Computed values

| Formula | Space group | System | Functional | Result |
|---|---|---|---|---|
| monoclinic Ni3PtSiGe3 | Pm | -0.8% (001) biaxial strain | DFT-PBEsol | d_max from Ni to its first coordination shell 2.893 Å; out-of-plane strain normal to (001) 0.915 % |
| orthorhombic NiPdSi2 | Pmn2_1 | - | DFT-PBE | d_max from Ni to its first coordination shell 2.832 Å |
| CoPt2Ni | Pmmm | +1.5% biaxial strain in the (100) plane | DFT-PBEsol | d_max from Ni to its first coordination shell 2.708 Å; out-of-plane strain normal to (100) -0.949 % |
| monoclinic NiTiHf2Si8 | Pm | +4.5% (001) biaxial strain | DFT-PBEsol | d_max from Ni to its first coordination shell 2.477 Å; out-of-plane strain normal to (001) -4.691 % |
| orthorhombic Ni4SiGe3 | Pmn2_1 | +2% uniaxial strain parallel to [001] | DFT (LDA) | d_max from Ni to its first coordination shell 2.809 Å; ⟨ε⊥⟩ -0.638 % |
| Hf2CoNi2Si4 | Imm2 | at 12 GPa | DFT-PBE | d_max from Ni to its first coordination shell 2.769 Å; relative volume variation -11.95 % |
| Pd2Ni2GeSi3 | Pm | +1% biaxial strain in the (001) plane | DFT-PBEsol | d_max from Ni to its first coordination shell 2.876 Å; out-of-plane strain normal to (001) -1.208 % |
| Ni2AuSn | Cmcm | - | DFT-PBEsol | d_max from Ni to its first coordination shell 2.804 Å |
| orthorhombic NiPtSi2 | Pmn2_1 | +2.25% uniaxial strain parallel to [010] | DFT-PBE | d_max from Ni to its first coordination shell 2.876 Å; ⟨ε⊥⟩ -0.798 % |
| monoclinic Cu4Ni | C2/m | -3% (001) biaxial strain | DFT-PBE | d_max from Ni to its first coordination shell 2.565 Å; out-of-plane strain normal to (001) 3.526 % |
| MnP-type nickel monosilicide | Pnma | -2.4% (010) biaxial strain | DFT-PBEsol | d_max from Ni to its first coordination shell 2.639 Å; out-of-plane strain normal to (010) 3.094 % |
| orthorhombic nickel germanide | Pnma | at a pressure of 9 GPa | DFT-PBE | d_max from Ni to its first coordination shell 2.754 Å; relative volume variation -5.702 % |